Computed values

HfO<sub>2</sub> in Pca2<sub>1</sub>, orthorhombic, carbon–strontium complex (C<sub>O</sub>–Sr<sub>Hf</sub>), defect charge -2, O site with CN = 4, C1 point symmetry
functional: PBEsol at r2SCAN's lattice
length of the defect's C-O bond: 1.567 angstrom